crystal & space group & system & functional & result \\
\hline
NiCu2Sn4 & C2/m & (010) surface, 8.2 Å film & DFT (r2SCAN) & average nearest-neighbour interatomic distance 2.551 Å; vertical distance between the film's topmost and bottommost nuclei 6.441 Å; shortest interatomic distance d_min 2.512 Å \\
orthorhombic Pd8GaGe2 (palladium gallium germanide) & Immm, #71 & - & hybrid DFT (HSE06) & near-Fermi-level density of states (DOS, window half-width ≈ 0.4 eV) 0.250 states/eV per atom \\
Ni-Cu-Al compound NiCu2Al2 & - & thin film exposing the (0001) face, about 10 Å thick (on the ordered crystal's own axes), with Mg for the outermost Al & DFT (PBEsol) & near-Fermi-level density of states (DOS, window half-width ≈ 0.2 eV) 0.625 states/eV per atom \\
monoclinic In2GaTeSe2 & Cm, #8 & - & r2SCAN+D3(BJ) & effective mass of electrons 0.12 m₀ \\
tetragonal Rb2NaHgF6 (rubidium sodium mercury fluoride) & I4/m, #87 & cesium substitutional on rubidium (CsRb), 1 in 6 & DFT (r2SCAN) & substitution energy E_sub -0.06 eV \\
rhombohedral La-Pt compound La3Pt2 & R-3, #148 & lutetium substitutional on lanthanum (LuLa) (10-fold site), 1 in 18 & DFT (r2SCAN) & near-Fermi-level density of states (DOS, window half-width ≈ 0.4 eV) 0.907 states/eV per atom \\
ZrWMoN2 & Cc & (010) surface, 5.2 Å film & TM & WF 3.42 eV \\
orthorhombic Ba-Cu-Ga compound BaCuGa2 & Cmcm, #63 & - & hybrid DFT (HSE06) & V/N 23.3 Å³ per atom \\